First-principles data

Crystal & Symmetry & Method & Enthalpy of formation [eV per atom] \\
\hline
CdHg$_{2}$Cs$_{2}$Te$_{4}$ & Ibam & r²SCAN+rVV10 & -0.71 \\
Zn$_{5}$Sr$_{3}$ & Fdd2 & r²SCAN & -0.17 \\
Cu$_{3}$SiSe$_{4}$ & I$\bar{4}$2m & GGA-PBE & -0.29 \\
BiAu$_{2}$Cs$_{2}$ & P$\bar{3}$m1 & r²SCAN & -0.43 \\
MoCrN$_{2}$ & P6$_{3}$/mmc & r²SCAN & -0.49 \\
Ni9H & P-3m1 & r²SCAN & 0.01 \\
VTiO$_{4}$ & I4$_{1}$md & r²SCAN+U & -2.86 \\
PtCoLa$_{2}$O$_{6}$ & P2$_{1}$/c & r²SCAN+U & -2.48 \\
BaLiBr$_{3}$ & Cmcm & HSEsol & -2.14 \\
AuTlTe$_{2}$ & P4/mbm & GGA-PBE & -0.18 \\
PtNiMn$_{2}$ & P4/mmm & r²SCAN & -0.53 \\
potassium hexafluoroantimonate & F$\bar{4}$3m & PBE0 & -2.62 \\